DFT results

Calculations on an isolated neutral O–Ni atom pair (lowest-lying state found, classical elastic scattering, repulsive part of the interaction, O initially at rest, vs. Ni lab kinetic energy) with scalar-relativistic r²SCAN (remark: not checked against measurements) yield a nuclear stopping cross section (at 467 eV) of 320 eV Å², a nuclear stopping cross section (at 1401 eV) of 557 eV Å², a nuclear stopping cross section (at 4669 eV) of 934 eV Å² and a nuclear stopping cross section (at 14006 eV) of 1240 eV Å². With scalar-relativistic r²SCAN, we obtain for an isolated neutral Ne–I atom pair (lowest-lying state found, classical elastic scattering, repulsive part of the interaction, I initially at rest, vs. Ne lab kinetic energy) (remark: not checked against measurements) a nuclear stopping cross section (at 116 eV) of 95.9 eV Å², a nuclear stopping cross section (at 348 eV) of 175 eV Å², a nuclear stopping cross section (at 1159 eV) of 287 eV Å² and a nuclear stopping cross section (at 3477 eV) of 402 eV Å². Calculations on an isolated neutral Y–Sb atom pair (lowest-lying state found, classical elastic scattering, repulsive part of the interaction, Y initially at rest, vs. Sb lab kinetic energy) with scalar-relativistic r²SCAN (remark: not checked against measurements) yield a nuclear stopping cross section (at 237 eV) of 640 eV Å², a nuclear stopping cross section (at 711 eV) of 1180 eV Å², a nuclear stopping cross section (at 2370 eV) of 2160 eV Å² and a nuclear stopping cross section (at 7109 eV) of 3440 eV Å². Calculations on an isolated neutral Si–Au atom pair (lowest-lying state found, classical elastic scattering, repulsive part of the interaction, Si initially at rest, vs. Au lab kinetic energy) with scalar-relativistic r²SCAN (remark: not checked against measurements) yield a nuclear stopping cross section (at 801 eV) of 698 eV Å², a nuclear stopping cross section (at 2404 eV) of 1320 eV Å², a nuclear stopping cross section (at 8013 eV) of 2320 eV Å² and a nuclear stopping cross section (at 24040 eV) of 3530 eV Å². Calculations on an isolated neutral Ar–Zr atom pair (lowest-lying state found, classical elastic scattering, repulsive part of the interaction, Ar initially at rest, vs. Zr lab kinetic energy) with scalar-relativistic r²SCAN (remark: not checked against measurements) yield a nuclear stopping cross section (at 328 eV) of 593 eV Å², a nuclear stopping cross section (at 985 eV) of 1050 eV Å², a nuclear stopping cross section (at 3284 eV) of 1720 eV Å² and a nuclear stopping cross section (at 9851 eV) of 2470 eV Å². Calculations on an isolated neutral Rb–Ta atom pair (lowest-lying state found, classical elastic scattering, repulsive part of the interaction, Rb initially at rest, vs. Ta lab kinetic energy) with scalar-relativistic r²SCAN (remark: not checked against measurements) yield a nuclear stopping cross section (at 312 eV) of 696 eV Å², a nuclear stopping cross section (at 935 eV) of 1320 eV Å², a nuclear stopping cross section (at 3117 eV) of 2460 eV Å² and a nuclear stopping cross section (at 9351 eV) of 4080 eV Å². With scalar-relativistic r²SCAN, we obtain for an isolated neutral Sn–Lu atom pair (lowest-lying state found, classical elastic scattering, repulsive part of the interaction, Lu initially at rest, vs. Sn lab kinetic energy) (remark: not checked against measurements) a nuclear stopping cross section (at 168 eV) of 444 eV Å², a nuclear stopping cross section (at 504 eV) of 851 eV Å², a nuclear stopping cross section (at 1678 eV) of 1620 eV Å² and a nuclear stopping cross section (at 5035 eV) of 2750 eV Å². Calculations on an isolated neutral Fe–Te atom pair (lowest-lying state found, classical elastic scattering, repulsive part of the interaction, Te initially at rest, vs. Fe lab kinetic energy) with scalar-relativistic r²SCAN (remark: not checked against measurements) yield a nuclear stopping cross section (at 144 eV) of 271 eV Å², a nuclear stopping cross section (at 431 eV) of 512 eV Å², a nuclear stopping cross section (at 1438 eV) of 910 eV Å² and a nuclear stopping cross section (at 4313 eV) of 1450 eV Å². Calculations on an isolated neutral Mn–Te atom pair (lowest-lying state found, classical elastic scattering, repulsive part of the interaction, Mn initially at rest, vs. Te lab kinetic energy) with scalar-relativistic r²SCAN (remark: not checked against measurements) yield a nuclear stopping cross section (at 332 eV) of 639 eV Å², a nuclear stopping cross section (at 997 eV) of 1190 eV Å², a nuclear stopping cross section (at 3323 eV) of 2080 eV Å² and a nuclear stopping cross section (at 9968 eV) of 3280 eV Å². Calculations on an isolated neutral Li–Mg atom pair (lowest-lying state found, classical elastic scattering, repulsive part of the interaction, Mg initially at rest, vs. Li lab kinetic energy) with scalar-relativistic r²SCAN (remark: not checked against measurements) yield a nuclear stopping cross section (at 129 eV) of 58.0 eV Å², a nuclear stopping cross section (at 386 eV) of 78.9 eV Å², a nuclear stopping cross section (at 1286 eV) of 81.8 eV Å² and a nuclear stopping cross section (at 3857 eV) of 74.2 eV Å². Calculations on an isolated neutral O–Bi atom pair (lowest-lying state found, classical elastic scattering, repulsive part of the interaction, Bi initially at rest, vs. O lab kinetic energy) with scalar-relativistic r²SCAN (remark: not checked against measurements) yield a nuclear stopping cross section (at 108 eV) of 48.6 eV Å², a nuclear stopping cross section (at 323 eV) of 88.1 eV Å², a nuclear stopping cross section (at 1077 eV) of 149 eV Å² and a nuclear stopping cross section (at 3230 eV) of 215 eV Å². With scalar-relativistic r²SCAN, we obtain for an isolated pair of neutral Mo and Bi atoms (lowest electronic state found, classical scattering by the repulsive part of the potential, Bi striking Mo at rest, by laboratory energy) (remark: not checked against measurements) a nuclear stopping cross section (at 318 eV) of 812 eV Å², a nuclear stopping cross section (at 953 eV) of 1540 eV Å², a nuclear stopping cross section (at 3178 eV) of 2910 eV Å² and a nuclear stopping cross section (at 9534 eV) of 4860 eV Å². With scalar-relativistic r²SCAN, we obtain for an isolated neutral Sr–Ru atom pair (lowest-lying state found, classical elastic scattering, repulsive part of the interaction, Sr initially at rest, vs. Ru lab kinetic energy) (remark: not checked against measurements) a nuclear stopping cross section (at 215 eV) of 485 eV Å², a nuclear stopping cross section (at 646 eV) of 964 eV Å², a nuclear stopping cross section (at 2154 eV) of 1830 eV Å² and a nuclear stopping cross section (at 6461 eV) of 2850 eV Å². With scalar-relativistic r²SCAN, we obtain for an isolated neutral Be–Se atom pair (lowest-lying state found, classical elastic scattering, repulsive part of the interaction, Be initially at rest, vs. Se lab kinetic energy) (remark: not checked against measurements) a nuclear stopping cross section (at 976 eV) of 366 eV Å², a nuclear stopping cross section (at 2929 eV) of 568 eV Å², a nuclear stopping cross section (at 9763 eV) of 820 eV Å² and a nuclear stopping cross section (at 29288 eV) of 939 eV Å². Calculations on an isolated pair of neutral Na and Sr atoms (lowest electronic state found, classical scattering by the repulsive part of the potential, Na striking Sr at rest, by laboratory energy) with scalar-relativistic r²SCAN (remark: not checked against measurements) yield a nuclear stopping cross section (at 126 eV) of 145 eV Å², a nuclear stopping cross section (at 379 eV) of 237 eV Å², a nuclear stopping cross section (at 1262 eV) of 389 eV Å² and a nuclear stopping cross section (at 3787 eV) of 527 eV Å². With scalar-relativistic r²SCAN, we obtain for an isolated neutral He–Mg atom pair (lowest-lying state found, classical elastic scattering, repulsive part of the interaction, Mg initially at rest, vs. He lab kinetic energy) (remark: not checked against measurements) a nuclear stopping cross section (at 116 eV) of 30.5 eV Å², a nuclear stopping cross section (at 349 eV) of 34.5 eV Å², a nuclear stopping cross section (at 1165 eV) of 34.6 eV Å² and a nuclear stopping cross section (at 3494 eV) of 29.4 eV Å². With scalar-relativistic r²SCAN, we obtain for an isolated neutral Ca–Rh atom pair (lowest-lying state found, classical elastic scattering, repulsive part of the interaction, Rh initially at rest, vs. Ca lab kinetic energy) (remark: not checked against measurements) a nuclear stopping cross section (at 139 eV) of 210 eV Å², a nuclear stopping cross section (at 417 eV) of 402 eV Å², a nuclear stopping cross section (at 1389 eV) of 746 eV Å² and a nuclear stopping cross section (at 4168 eV) of 1120 eV Å². With scalar-relativistic r²SCAN, we obtain for an isolated neutral Cl–Os atom pair (lowest-lying state found, classical elastic scattering, repulsive part of the interaction, Os initially at rest, vs. Cl lab kinetic energy) (remark: not checked against measurements) a nuclear stopping cross section (at 119 eV) of 127 eV Å², a nuclear stopping cross section (at 356 eV) of 242 eV Å², a nuclear stopping cross section (at 1186 eV) of 439 eV Å² and a nuclear stopping cross section (at 3559 eV) of 678 eV Å². Calculations on an isolated neutral Mg–Cd atom pair (lowest-lying state found, classical elastic scattering, repulsive part of the interaction, Mg initially at rest, vs. Cd lab kinetic energy) with scalar-relativistic r²SCAN (remark: not checked against measurements) yield a nuclear stopping cross section (at 563 eV) of 607 eV Å², a nuclear stopping cross section (at 1688 eV) of 1090 eV Å², a nuclear stopping cross section (at 5625 eV) of 1780 eV Å² and a nuclear stopping cross section (at 16875 eV) of 2550 eV Å². Calculations on an isolated neutral Cu–La atom pair (lowest-lying state found, classical elastic scattering, repulsive part of the interaction, Cu initially at rest, vs. La lab kinetic energy) with scalar-relativistic r²SCAN (remark: not checked against measurements) yield a nuclear stopping cross section (at 319 eV) of 583 eV Å², a nuclear stopping cross section (at 956 eV) of 1130 eV Å², a nuclear stopping cross section (at 3186 eV) of 2170 eV Å² and a nuclear stopping cross section (at 9558 eV) of 3480 eV Å². Calculations on an isolated neutral Ti–Sn atom pair (lowest-lying state found, classical elastic scattering, repulsive part of the interaction, Ti initially at rest, vs. Sn lab kinetic energy) with scalar-relativistic r²SCAN (remark: not checked against measurements) yield a nuclear stopping cross section (at 348 eV) of 653 eV Å², a nuclear stopping cross section (at 1044 eV) of 1180 eV Å², a nuclear stopping cross section (at 3480 eV) of 2040 eV Å² and a nuclear stopping cross section (at 10440 eV) of 3140 eV Å². With scalar-relativistic r²SCAN, we obtain for an isolated neutral Fe–Lu atom pair (lowest-lying state found, classical elastic scattering, repulsive part of the interaction, Fe initially at rest, vs. Lu lab kinetic energy) (remark: not checked against measurements) a nuclear stopping cross section (at 413 eV) of 571 eV Å², a nuclear stopping cross section (at 1240 eV) of 1140 eV Å², a nuclear stopping cross section (at 4133 eV) of 2260 eV Å² and a nuclear stopping cross section (at 12399 eV) of 3770 eV Å². Calculations on an isolated neutral Mn–Pb atom pair (lowest-lying state found, classical elastic scattering, repulsive part of the interaction, Mn initially at rest, vs. Pb lab kinetic energy) with scalar-relativistic r²SCAN (remark: not checked against measurements) yield a nuclear stopping cross section (at 477 eV) of 774 eV Å², a nuclear stopping cross section (at 1431 eV) of 1440 eV Å², a nuclear stopping cross section (at 4772 eV) of 2620 eV Å² and a nuclear stopping cross section (at 14315 eV) of 4300 eV Å². With scalar-relativistic r²SCAN, we obtain for an isolated neutral Cl–Hf atom pair (lowest-lying state found, classical elastic scattering, repulsive part of the interaction, Cl initially at rest, vs. Hf lab kinetic energy) (remark: not checked against measurements) a nuclear stopping cross section (at 603 eV) of 691 eV Å², a nuclear stopping cross section (at 1810 eV) of 1270 eV Å², a nuclear stopping cross section (at 6035 eV) of 2230 eV Å² and a nuclear stopping cross section (at 18105 eV) of 3470 eV Å². With scalar-relativistic r²SCAN, we obtain for an isolated neutral In–Xe atom pair (lowest-lying state found, classical elastic scattering, repulsive part of the interaction, In initially at rest, vs. Xe lab kinetic energy) (remark: not checked against measurements) a nuclear stopping cross section (at 214 eV) of 627 eV Å², a nuclear stopping cross section (at 643 eV) of 1190 eV Å², a nuclear stopping cross section (at 2143 eV) of 2250 eV Å² and a nuclear stopping cross section (at 6430 eV) of 3610 eV Å². Calculations on an isolated neutral Ti–Au atom pair (lowest-lying state found, classical elastic scattering, repulsive part of the interaction, Au initially at rest, vs. Ti lab kinetic energy) with scalar-relativistic r²SCAN (remark: not checked against measurements) yield a nuclear stopping cross section (at 124 eV) of 169 eV Å², a nuclear stopping cross section (at 373 eV) of 325 eV Å², a nuclear stopping cross section (at 1243 eV) of 613 eV Å² and a nuclear stopping cross section (at 3729 eV) of 989 eV Å². With scalar-relativistic r²SCAN, we obtain for an isolated pair of neutral Mg and P atoms (lowest electronic state found, classical scattering by the repulsive part of the potential, P striking Mg at rest, by laboratory energy) (remark: not checked against measurements) a nuclear stopping cross section (at 227 eV) of 292 eV Å², a nuclear stopping cross section (at 682 eV) of 470 eV Å², a nuclear stopping cross section (at 2274 eV) of 714 eV Å² and a nuclear stopping cross section (at 6823 eV) of 842 eV Å². With scalar-relativistic r²SCAN, we obtain for an isolated pair of neutral P and Co atoms (lowest electronic state found, classical scattering by the repulsive part of the potential, P striking Co at rest, by laboratory energy) (remark: not checked against measurements) a nuclear stopping cross section (at 153 eV) of 194 eV Å², a nuclear stopping cross section (at 458 eV) of 361 eV Å², a nuclear stopping cross section (at 1526 eV) of 608 eV Å² and a nuclear stopping cross section (at 4577 eV) of 848 eV Å². Calculations on an isolated neutral Li–Ga atom pair (lowest-lying state found, classical elastic scattering, repulsive part of the interaction, Li initially at rest, vs. Ga lab kinetic energy) with scalar-relativistic r²SCAN (remark: not checked against measurements) yield a nuclear stopping cross section (at 1105 eV) of 295 eV Å², a nuclear stopping cross section (at 3314 eV) of 448 eV Å², a nuclear stopping cross section (at 11047 eV) of 590 eV Å² and a nuclear stopping cross section (at 33140 eV) of 678 eV Å². With scalar-relativistic r²SCAN, we obtain for an isolated neutral Cr–Xe atom pair (lowest-lying state found, classical elastic scattering, repulsive part of the interaction, Xe initially at rest, vs. Cr lab kinetic energy) (remark: not checked against measurements) a nuclear stopping cross section (at 140 eV) of 271 eV Å², a nuclear stopping cross section (at 419 eV) of 494 eV Å², a nuclear stopping cross section (at 1396 eV) of 853 eV Å² and a nuclear stopping cross section (at 4188 eV) of 1330 eV Å². With scalar-relativistic r²SCAN, we obtain for an isolated neutral Sc–Re atom pair (lowest-lying state found, classical elastic scattering, repulsive part of the interaction, Re initially at rest, vs. Sc lab kinetic energy) (remark: not checked against measurements) a nuclear stopping cross section (at 124 eV) of 154 eV Å², a nuclear stopping cross section (at 372 eV) of 303 eV Å², a nuclear stopping cross section (at 1241 eV) of 576 eV Å² and a nuclear stopping cross section (at 3724 eV) of 920 eV Å². Calculations on an isolated pair of neutral Ni and In atoms (lowest electronic state found, classical scattering by the repulsive part of the potential, In striking Ni at rest, by laboratory energy) with scalar-relativistic r²SCAN (remark: not checked against measurements) yield a nuclear stopping cross section (at 296 eV) of 572 eV Å², a nuclear stopping cross section (at 887 eV) of 1080 eV Å², a nuclear stopping cross section (at 2956 eV) of 1950 eV Å² and a nuclear stopping cross section (at 8869 eV) of 3140 eV Å².